Simulation summary

At the r2SCAN meta-GGA level, SnO2 (tetragonal, P42/mnm) with 6.25% Sb occupancy of the Sn site (1.7×10²¹ cm⁻³) (periodic array of neutral dopants, at the undoped r2SCAN lattice, no spin-orbit coupling) (remark: the same calculation in HSE06 missed its lab check) shows a Fermi energy EF above the valence-band maximum (VBM) of 3.145 eV, an absorption-edge blueshift of 1.595 eV, an optical effective mass of electrons m*_opt of 0.452 m_e and an unscreened free-carrier plasma energy of 2.29 eV.
At the rev-vdW-DF2 level, SiBr3Cl(ads) → SiBr2Cl(ads) + Br(ads) on Si-terminated Mo3Si(110) (remark: DFT didn't follow the whole path) shows a Si-Br separation at the saddle point for the dissociating bond of 2.35 angstrom, a ν_imag of the transition state (magnitude, slab frozen) of 68 1/cm, a net QTAIM charge on the adsorbate in the transition state of -0.22 e and a ZPE correction to Ea,fwd of -0.02 eV.
According to r2SCAN+rVV10, a shorted parallel-plate capacitor made of (0001)-oriented WZ GaN and (111)-oriented, nitrogen-terminated HfN electrodes (8 cation planes thick, rock-salt HfN strained to fit the film, abrupt single-domain model) (remark: not checked against measurements) has a mean cation–anion relative polar displacement along the plane normal in the bulk of 0.64 angstrom.
At the RPBE on r2SCAN geometries level, Ni diffusion by exchange with a vacancy in Zr [#194] (on Zr's site, paired with a vacancy of Zr) (remark: not checked against measurements) shows a migration barrier within the (001) plane of 0.68 eV, an upper bound on the migration barrier for three-dimensional diffusion of 0.71 eV, an energy of the highest solute–vacancy exchange transition state above the lowest-energy solute–vacancy pair of 0.68 eV and a vacancy–solute binding energy, positive for attraction of 0.17 eV.
According to HSE06 hybrid DFT, the nitrogen-on-oxygen substitutional defect in amorphous indium-gallium-zinc oxide (In:Ga:Zn molar ratio of 3:2:1) (mean over 3 sites with 2 In + 2 Ga around the replaced O) (remark: a learned potential made the glass; not checked against measurements, and a related check on crystals missed; a single hole may be bound too weakly) has a (0/-) charge transition level below the CBM of 1.11 eV and a (0/-) charge transition level above the VBM of 1.32 eV.
At the r2SCAN+rVV10 level, W(NtBu)2(NMe2)2 adsorbed on Si(111), with one H on each top Si atom (coverage 0.65 per nm², intact) shows an adsorbate net charge from Bader analysis of -0.01 e and an adsorption-induced change in vacuum level, ΔE_vac of -0.12 eV.
According to r2SCAN-D4//PBE0-D3(BJ), the gas-phase reaction FeF3 → FeF2 + F has a bond dissociation enthalpy at 298 K of 380.4 kJ/mol.
At the LAK on r2SCAN geometries level, an O atom (neighbours Ga at 1.81 Å (which has 3 O), Zn at 1.99 Å (5 O), In at 2.12 Å (5 O); 2.75 Å from the defect) at an O vacancy holding two H (charge 0; as two H on metals; the missing O was bonded to 1 Ga and 2 Zn; nearest metals Zn at 1.8 Å, Zn at 1.9 Å, Ga at 2.4 Å, Zn at 3.3 Å and Ga at 3.3 Å) in amorphous oxide with a metal composition of In:Ga:Zn = 1:1:4 (remark: such values missed their lab check; a learned potential made the glass) shows a ¹⁷O quadrupolar coupling constant C_Q of -3.01 MHz and an asymmetry ηQ of the quadrupole coupling tensor of 0.89.
According to PBEsol on r2SCAN geometries, one impact of a neutral 8 eV He atom on bare W(100) (incident along the normal, on a line that passes 0.70 Å from W at the top and 1.64 Å from W 1.5 Å below the top, slab at 0 K, at the moment of the greatest force on the projectile) (remark: not checked against measurements; one trajectory, not a mean) has a potential energy change ΔE_pot from the resting slab and far-off projectile of 5.65 eV.
At the DD-r2SCAN level, P on Al's site in α-Al2O3 [R-3c] (in its lowest form at each charge) (remark: not checked against measurements) shows a relaxation volume ΔV_rel of the 0 charge state of 7.4 Å3, a biaxial strain coefficient of the formation energy, (001) plane, tensile strain positive, charge state q = 0 of -77 meV/% and a ∂E_form/∂ε for [100] uniaxial loading with free lateral relaxation, tensile strain positive, charge 0 of -27 meV/%.
According to r2SCAN+rVV10, the reaction Si-O + HF → Si-F + H-O of one molecule with one Si-O bond in borosilicate glass (BSG) with 4 B atoms per 15 Si atoms (Si30B8O72 cell) (at one 1.62 Å bond picked for a low transition state, with the attacked Si bonded to 4 O, and the leaving O to 2 Si at an angle of 130° to the bond, with the molecule beside it, before it reacts) (remark: the glass is a bond-switching model) has a QTAIM charge of the attacked Si center of 3.26 e, a partial charge (Bader) on the leaving O of -1.64 e, a Bader charge of the fluorine from the molecule of -0.80 e and a Bader charge on the transferred H atom of 0.75 e.
According to r2SCAN meta-GGA, Ru solute atom at the [1-10]-axis Σ11 symmetric tilt CSL boundary on the (113) plane of fcc Ir (most stable site, one solute atom per 0.86 nm²) has a distance between the ruthenium solute and its closest iridium neighbor of 2.66 angstrom, a QTAIM charge of the Ru solute of 0.38 e and a V_Voronoi of the Ru solute of 14.0 Å3.
According to r2SCAN + transition-state theory with r2SCAN vibrations, Au vacancy in AuAl2 [Fm-3m] (remark: this method missed its lab check on diffusion in compounds) has a base-10 logarithm of the defect diffusivity in cm²/s at 300 °C of -17.7.
According to HSE06 on r2SCAN geometries, an O atom (bonded to 2 In and 1 Ga at 1.83 to 2.14 Å) in amorphous InGaZnO4 of low density (4.75 g/cm³) (defect-free, quenched sample 2) (remark: such values missed their lab check; a learned potential made the glass) has a ¹⁷O quadrupolar coupling constant C_Q of 5.17 MHz.
According to RPBE//rev-vdW-DF2, Cl loss from MoO2Cl2* to give MoO2Cl* and Cl* on the Si-terminated (112) facet of tetragonal-phase MoSi2 already carrying 7.3 H adatoms per nm² (1.24 nm² cell) (remark: the surface itself rearranges; the layer rearranges into a higher form than its reference, and a lower one may exist) has an ETS relative to the gas-phase reactant of -0.84 eV and a change in apparent activation energy relative to the clean surface, both measured from the gas phase of 0.36 eV.
According to scalar-relativistic MP2, an isolated pair of neutral Y and Xe atoms (lowest electronic state found, relative to the separate atoms) (remark: not checked against measurements) has an interatomic potential energy U(r) at r = 2.8 Å of 0.711 eV, an interatomic potential energy U(r) at r = 3 Å of 0.402 eV, an interatomic potential energy U(r) at r = 3.25 Å of 0.211 eV, an interatomic potential energy U(r) at r = 3.5 Å of 0.112 eV and an interatomic potential energy U(r) at r = 3.75 Å of 0.053 eV.